Computed values

Compound & Symmetry & Theory & Result \\
\hline
ScTa3C4 & Cmmm & r2SCAN & real dielectric function ε$_1$(633 nm) 1.3; imaginary relative permittivity (2nk) at 633 nm 6.3 \\
AgSnAsSe$_3$ & P2$_1$/m, no. 11 & r²SCAN+rVV10 & formation energy per atom -0.2 eV/atom \\